* rhombohedral Ca4Ga2As2S3 (No. 166): GGA-PBEsol magnetic moment per atom 0.00 μ_B/atom
* monoclinic GeOF2 (No. 15): r²SCAN+D4 magnetic moment per atom 0.00 μ_B/atom
* LiTiTe2 (P-3m1): r²SCAN+rVV10 (remark: the magnetic order is undecided) magnetic moment per atom 0.25 μ_B/atom
* rhombohedral TiNb8Ga (No. 160): r²SCAN magnetic moment per atom 0.00 μ_B/atom
* monoclinic RuAsSe (No. 14): r²SCAN+rVV10 magnetic moment per atom 0.00 μ_B/atom
* rhombohedral Cd2SI2 (No. 166): r²SCAN+rVV10 magnetic moment per atom 0.00 μ_B/atom
* tetragonal Na2HgO2 (No. 139): HSE magnetic moment per atom 0.00 μ_B/atom
* triclinic Si4O7F2 (No. 1): r²SCAN+rVV10 magnetic moment per atom 0.00 μ_B/atom
* rhombohedral La2Ir3Be (No. 166): GGA-PBE magnetic moment per atom 0.00 μ_B/atom
* Sr2AuH3 (P-3m1): HSE magnetic moment per atom 0.00 μ_B/atom
* Cr3GaN (P-4m2): r²SCAN magnetic moment per atom 0.00 μ_B/atom
* tetragonal Li2InSn2 (No. 139): r²SCAN magnetic moment per atom 0.00 μ_B/atom